Calculated properties

| crystal | space group | system | theory | remark | result | lab value |
|---|---|---|---|---|---|---|
| MgZnSe2 | I-42d | - | r²SCAN+rVV10 | - | mass density 4.25 g/cm^3; energy above the convex hull of competing phases 25 meV/atom; energy of cohesion 3.35 eV/atom | - |
| orthorhombic MoTeSe | Pnma | - | r2SCAN | - | theoretical min. direct gap 1.25 eV | - |
| trigonal CoLiSeS | P3m1 | temperature: 300, bands: hse06, carriers: holes, doping: 19 | r²SCAN's bands fitted to HSE06's (with spin-orbit coupling) | - | SOC-included HSE06 gap of the input bands 1.39 eV | - |
| monoclinic Ac3O4Br | Cm | - | r2SCAN | - | high-frequency dielectric constant ε∞ 3.86; minimum optical phonon frequency at q = 0 68 cm⁻¹; maximum zone-center phonon frequency with LO-TO splitting 502 cm⁻¹; mean wavenumber of the polar vibrational modes 119 cm⁻¹ | - |
| Mg3Hg2 | P4/mbm | - | PBE | - | atomic volume 22.5 Å³/atom | - |
| trigonal Hf2GeTe2 | P-3m1 | - | r2SCAN | - | ρ(300 K) 26.5 micro-ohm cm | - |
| monoclinic GaIBr4Cl4 | C2 | - | rev-vdW-DF2 | - | mass density 3.40 g/cm^3 | - |
| monoclinic HBO2 | Pc | - | r2SCAN | - | total magnetic moment per atom 0.00 μB per atom | - |
| LiMnSe2 | P3m1 | - | r2SCAN | - | theoretical VBM–CBM gap 0.00 eV | - |
| orthorhombic NiBa2Se | Cmcm | - | r2SCAN | the magnetic order is undecided | maximum on-site magnetic moment 0.30 Bohr magnetons; saturation magnetic polarisation Js 0.01 T; absolute spin polarisation at the Fermi level 7 %; E(lowest non-FM order) − E(FM) -0.1 meV per magnetic atom | - |
| hexagonal BeYB | P-6m2 | - | r2SCAN | - | total magnetic moment per atom 0.11 μB per atom | - |
| trigonal SnAgCsF6 | P312 | - | r²SCAN with independent particles and HSE06's gap | - | ion-clamped dielectric constant within the independent-particle approximation (IPA) 2.02; Vd 72.6; α(589 nm) 0.00 per μm | - |
| trigonal Al2InLa3H18 | P-3 | temperature: 300, bands: hse06, carriers: holes, doping: 19 | AMSET without the carriers' screening of phonons (r²SCAN's bands fitted to HSE06's, with spin-orbit coupling) | - | relative contribution of polar optical phonons to hole scattering in the pure crystal at 300 K 77 %; hole POP scattering rate at 300 K (undoped crystal) 21.9 per ps; S (AMSET, p = 10¹⁹ cm⁻³, T = 300 K) 418 uV/K | - |
| beta-NaFeO2-type InLiS2 | - | - | a fit to the RPA's screening (on r²SCAN's bands) | - | range-separation parameter of the model dielectric function 1.19 Å⁻¹ | - |
| tetragonal NbCsOF4 | P4 | - | r²SCAN+rVV10 | - | mass density 4.03 g/cm^3; energy above the convex hull of competing phases 8 meV/atom; energy of cohesion 5.32 eV/atom | - |
| hexagonal YNaI3 | P6_322 | - | r²SCAN+rVV10 | - | E_form -1.41 eV/atom | - |
| orthorhombic SrBr2 | Pnma | - | HSE06 | - | theoretical VBM–CBM gap 5.69 eV | - |
| rhombohedral AlNaS2 | R-3m | - | r2SCAN | - | electron effective mass m* 0.44 m₀ | - |
| trigonal Sn2I | P-3m1 | - | r²SCAN+rVV10 | - | atomic volume 40.8 Å³/atom | - |
| NaAu2As2 | Cmcm | - | r2SCAN | - | total magnetic moment per atom 0.00 μB per atom | - |
| monoclinic TeO2 | P2_1 | - | r²SCAN+rVV10 | - | total magnetic moment per atom 0.00 μB per atom | - |
| BaAlSiH | P3m1 | - | r2SCAN | - | mass density 3.79 g/cm^3; energy above the convex hull of competing phases -75 meV/atom; energy of cohesion 3.70 eV/atom | - |
| rhombohedral TaNaN2 | R-3m | - | r²SCAN, of the electrons alone, at long wavelengths | - | birefringence Δn 1.107; refr. index 2.788 | - |
| Ba2TiO4 | Cmcm | - | r²SCAN+rVV10 | - | mass density 6.05 g/cm^3; energy above the convex hull of competing phases -10 meV/atom; energy of cohesion 6.32 eV/atom | Ba2TiO4 (P21/c): density = 5.3 g/cm³ (pycnometric) |
| cubic PbCsF3 | Pm-3m | - | HSE06 | - | theoretical min. direct gap 3.81 eV | - |
| Ba2Cu2HgO4 | C2/m | - | an independent-particle absorption spectrum (r²SCAN, shifted to HSE06's gap) | - | Δn at 589 nm 0.115; index of refraction n for 589 nm light 2.17; theoretical energy of the absorption threshold above the fundamental gap 0.11 eV | - |
| cubic Na3SbSe3 | P2_13 | - | r2SCAN | - | atomic volume 26.1 Å³/atom | - |
| antiperovskite La3InN | Pm-3m | - | r2SCAN | - | mass density 6.65 g/cm^3; energy above the convex hull of competing phases -79 meV/atom; total DOS at the Fermi energy 0.43 per eV per atom | density = 6.821 g/cm³ (cubic, calculated from X-ray lattice parameter) |
| LiRuGa2 | Fm-3m | - | linear response in PBEsol | - | λ 0.69 | - |
| LaPd2Ga3 | P6/mmm | - | r²SCAN+rVV10 | - | plasma frequency maximized over polarization directions 5.92 eV; largest minus smallest principal plasma frequency 1.03 eV | - |
| rhombohedral BaB4O7 | R-3 | gap: G0W0 | the Bethe-Salpeter equation (on r²SCAN's bands, from G0W0's gap) | - | theoretical first bright exciton energy (based on the G0W0 gap) 7.17 eV | - |
| trigonal RhSr2K | P-3m1 | - | r2SCAN | - | photon-energy span of the optically clear window above the lowest-lying plasmon mode 0.00 eV; spectral width of the hyperbolic region 0.00 eV; CIELAB chroma C*ab 10; L* 74; a* (redness/greenness) -2; b* value 9 | - |